Simulation summary

NaNbO2S [P4/mmm, No. 123] by BLYP (remark: doubtful) → mean electron effective mass 0.24 m_e
InGaAl2N4 [P3m1] by PBE → mean electron effective mass 0.22 m_e
LaLuAl2O6 [I-42m], +2% biaxial strain in the (001) plane, other dimensions held by PBE+D4 → mean electron effective mass 0.69 m_e
AlB3N4 [Pmm2, No. 25], at 6 GPa by rev-vdW-DF2 → mean electron effective mass 0.89 m_e
BaSrTi2O6 [Fm-3m], +2.25% shear strain between [001] and [110] by PBE → mean electron effective mass 0.59 m_e
2H-WS2, -0.75% uniaxial strain along [11-20] by LAK (remark: doubtful) → mean electron effective mass 0.54 m_e
Hf2ZrS3Se3, nanosheet by PBEsol (remark: doubtful) → mean electron effective mass 0.35 m_e
ordered In0.75Ga0.25P [R3m, No. 160], -1.5% uniaxial strain along [0001] by LDA → mean electron effective mass 0.08 m_e
ordered Ge0.5Si0.5O2 [P21, No. 4], +1.5% biaxial strain in the (001) plane, other dimensions held by PBE → mean electron effective mass 0.60 m_e
24R-SiC [R3m, No. 160], +2% biaxial strain in the (0001) plane by PBEsol → mean electron effective mass 0.42 m_e; vs measured: unstrained SiC (alpha, wurtzite, P63mc): electron mass = 0.6 m_e (300 K)
alpha-quartz SiO2 [P3121], +1.2% biaxial strain in the (0001) plane by revPBE → mean electron effective mass 0.51 m_e; vs measured: SiO2 (amorphous): electron mass = 0.5 m_e (film, tunnelling effective mass, thermally grown thin oxide, Fowler-Nordheim tunnelling)
Ti2N2O [Cmc21, No. 36] by LDA+U → mean electron effective mass 0.90 m_e
ordered Mg0.5Zn0.5O [R-3m, No. 166], +2% biaxial strain in the (0001) plane by RPBE → mean electron effective mass 0.25 m_e
ScBiO4 [I-4, No. 82] by r2SCAN (remark: doubtful) → mean electron effective mass 2.78 m_e
PbCd4SeTe4 [R3m, No. 160] by LDA → mean electron effective mass 0.17 m_e
ordered Mg0.625Cd0.375S [P222, No. 16] by PBEsol → mean electron effective mass 0.22 m_e